{"compound": "Ca8N", "space_group": "Fm-3m, cubic", "method": "r2SCAN meta-GGA", "reflectivity (450 nm) [%]": 41, "reflectivity (550 nm) [%]": 59, "reflectivity (633 nm) [%]": 67, "reflectivity (650 nm) [%]": 67}
{"compound": "UFeSi", "space_group": "Pnma, orthorhombic", "method": "r2SCAN meta-GGA", "reflectivity (450 nm) [%]": 52, "reflectivity (550 nm) [%]": 53, "reflectivity (633 nm) [%]": 56, "reflectivity (650 nm) [%]": 57}
{"compound": "La2Ni4GeSi3", "space_group": "P-4m2, tetragonal", "method": "r2SCAN meta-GGA", "reflectivity (450 nm) [%]": 39, "reflectivity (550 nm) [%]": 45, "reflectivity (633 nm) [%]": 45, "reflectivity (650 nm) [%]": 46}
{"compound": "NbW14Mo", "space_group": "Cmmm", "method": "r2SCAN meta-GGA", "reflectivity (450 nm) [%]": 52, "reflectivity (550 nm) [%]": 56, "reflectivity (633 nm) [%]": 57, "reflectivity (650 nm) [%]": 57}
{"compound": "Pt5B2", "space_group": "C2/c, monoclinic", "method": "r2SCAN meta-GGA", "reflectivity (450 nm) [%]": 48, "reflectivity (550 nm) [%]": 55, "reflectivity (633 nm) [%]": 59, "reflectivity (650 nm) [%]": 59}
{"compound": "Nb2W3B2", "space_group": "C2/m, monoclinic", "method": "r2SCAN meta-GGA", "reflectivity (450 nm) [%]": 52, "reflectivity (550 nm) [%]": 54, "reflectivity (633 nm) [%]": 57, "reflectivity (650 nm) [%]": 58}
{"compound": "Ba3Pd2In3", "space_group": "Cmcm, orthorhombic", "method": "r2SCAN meta-GGA", "reflectivity (450 nm) [%]": 46, "reflectivity (550 nm) [%]": 49, "reflectivity (633 nm) [%]": 52, "reflectivity (650 nm) [%]": 55}
{"compound": "Sc8AsTe4Se3", "space_group": "R-3m, rhombohedral", "method": "r2SCAN meta-GGA", "reflectivity (450 nm) [%]": 24, "reflectivity (550 nm) [%]": 25, "reflectivity (633 nm) [%]": 33, "reflectivity (650 nm) [%]": 35}
{"compound": "SrGaAl3", "space_group": "I4mm", "method": "r2SCAN meta-GGA", "reflectivity (450 nm) [%]": 64, "reflectivity (550 nm) [%]": 58, "reflectivity (633 nm) [%]": 57, "reflectivity (650 nm) [%]": 55}
{"compound": "Ti6PdN", "space_group": "P-1", "method": "r2SCAN meta-GGA", "reflectivity (450 nm) [%]": 52, "reflectivity (550 nm) [%]": 54, "reflectivity (633 nm) [%]": 57, "reflectivity (650 nm) [%]": 57}
{"compound": "Ti2RhPt6", "space_group": "C2/m", "method": "r2SCAN meta-GGA", "reflectivity (450 nm) [%]": 64, "reflectivity (550 nm) [%]": 63, "reflectivity (633 nm) [%]": 61, "reflectivity (650 nm) [%]": 62}
{"compound": "Pd8As2Se", "space_group": "C2/m", "method": "r2SCAN meta-GGA", "reflectivity (450 nm) [%]": 48, "reflectivity (550 nm) [%]": 49, "reflectivity (633 nm) [%]": 53, "reflectivity (650 nm) [%]": 55}
{"compound": "Nb10Ga3Sn3", "space_group": "Fmm2, orthorhombic", "method": "r2SCAN meta-GGA", "reflectivity (450 nm) [%]": 51, "reflectivity (550 nm) [%]": 53, "reflectivity (633 nm) [%]": 54, "reflectivity (650 nm) [%]": 54}
{"compound": "Ba4PdCu3", "space_group": "Pmm2, orthorhombic", "method": "r2SCAN meta-GGA", "reflectivity (450 nm) [%]": 42, "reflectivity (550 nm) [%]": 45, "reflectivity (633 nm) [%]": 51, "reflectivity (650 nm) [%]": 52}
{"compound": "Ca2PtIn6", "space_group": "P-3m1, trigonal", "method": "r2SCAN meta-GGA", "reflectivity (450 nm) [%]": 56, "reflectivity (550 nm) [%]": 59, "reflectivity (633 nm) [%]": 69, "reflectivity (650 nm) [%]": 70}
{"compound": "AgSb2Se4", "space_group": "C2/m, monoclinic", "method": "r2SCAN+rVV10", "reflectivity (450 nm) [%]": 51, "reflectivity (550 nm) [%]": 47, "reflectivity (633 nm) [%]": 42, "reflectivity (650 nm) [%]": 41}
{"compound": "YRh3Ge2", "space_group": "Imma", "method": "r2SCAN meta-GGA", "reflectivity (450 nm) [%]": 43, "reflectivity (550 nm) [%]": 54, "reflectivity (633 nm) [%]": 59, "reflectivity (650 nm) [%]": 59}
{"compound": "ScCuZn2", "space_group": "Cmcm, orthorhombic", "method": "r2SCAN meta-GGA", "reflectivity (450 nm) [%]": 59, "reflectivity (550 nm) [%]": 60, "reflectivity (633 nm) [%]": 59, "reflectivity (650 nm) [%]": 59}
{"compound": "LaZnAsN", "space_group": "P63mc, hexagonal", "method": "r2SCAN meta-GGA", "reflectivity (450 nm) [%]": 13, "reflectivity (550 nm) [%]": 19, "reflectivity (633 nm) [%]": 35, "reflectivity (650 nm) [%]": 41}
{"compound": "Y3RuAl3Sn2", "space_group": "P-62m", "method": "r2SCAN meta-GGA", "reflectivity (450 nm) [%]": 51, "reflectivity (550 nm) [%]": 44, "reflectivity (633 nm) [%]": 47, "reflectivity (650 nm) [%]": 47}
{"compound": "NbCoAl", "space_group": "P-62m", "method": "r2SCAN meta-GGA", "reflectivity (450 nm) [%]": 59, "reflectivity (550 nm) [%]": 57, "reflectivity (633 nm) [%]": 58, "reflectivity (650 nm) [%]": 59}
{"compound": "Nb14RhZn", "space_group": "Cmmm, orthorhombic", "method": "r2SCAN meta-GGA", "reflectivity (450 nm) [%]": 55, "reflectivity (550 nm) [%]": 63, "reflectivity (633 nm) [%]": 66, "reflectivity (650 nm) [%]": 66}
{"compound": "Ca2MgRh4As3", "space_group": "P-4m2, tetragonal", "method": "r2SCAN meta-GGA", "reflectivity (450 nm) [%]": 47, "reflectivity (550 nm) [%]": 57, "reflectivity (633 nm) [%]": 55, "reflectivity (650 nm) [%]": 56}
{"compound": "LaPtZn", "space_group": "P-62m, hexagonal", "method": "r2SCAN meta-GGA", "reflectivity (450 nm) [%]": 37, "reflectivity (550 nm) [%]": 58, "reflectivity (633 nm) [%]": 58, "reflectivity (650 nm) [%]": 57}
{"compound": "Nb2IrPd2", "space_group": "Immm, orthorhombic", "method": "r2SCAN meta-GGA", "reflectivity (450 nm) [%]": 55, "reflectivity (550 nm) [%]": 55, "reflectivity (633 nm) [%]": 58, "reflectivity (650 nm) [%]": 58}
{"compound": "CaY3Co", "space_group": "Pm-3m", "method": "r2SCAN meta-GGA", "reflectivity (450 nm) [%]": 54, "reflectivity (550 nm) [%]": 51, "reflectivity (633 nm) [%]": 56, "reflectivity (650 nm) [%]": 56}
{"compound": "Ca2Ir2In3", "space_group": "C2/m", "method": "r2SCAN meta-GGA", "reflectivity (450 nm) [%]": 46, "reflectivity (550 nm) [%]": 46, "reflectivity (633 nm) [%]": 52, "reflectivity (650 nm) [%]": 53}
{"compound": "uranium borocarbide", "space_group": "Cmcm, orthorhombic", "method": "r2SCAN meta-GGA", "reflectivity (450 nm) [%]": 41, "reflectivity (550 nm) [%]": 50, "reflectivity (633 nm) [%]": 55, "reflectivity (650 nm) [%]": 55}
{"compound": "La2PtCu2", "space_group": "C2/m, monoclinic", "method": "r2SCAN meta-GGA", "reflectivity (450 nm) [%]": 42, "reflectivity (550 nm) [%]": 46, "reflectivity (633 nm) [%]": 57, "reflectivity (650 nm) [%]": 59}
{"compound": "Ta2IrTe6", "space_group": "C2/m, monoclinic", "method": "r2SCAN+rVV10", "reflectivity (450 nm) [%]": 37, "reflectivity (550 nm) [%]": 33, "reflectivity (633 nm) [%]": 32, "reflectivity (650 nm) [%]": 32}
{"compound": "Pd8In2S", "space_group": "Immm, orthorhombic", "method": "r2SCAN meta-GGA", "reflectivity (450 nm) [%]": 53, "reflectivity (550 nm) [%]": 54, "reflectivity (633 nm) [%]": 59, "reflectivity (650 nm) [%]": 59}
{"compound": "SrPt8P2", "space_group": "C2/m, monoclinic", "method": "r2SCAN meta-GGA", "reflectivity (450 nm) [%]": 52, "reflectivity (550 nm) [%]": 55, "reflectivity (633 nm) [%]": 59, "reflectivity (650 nm) [%]": 59}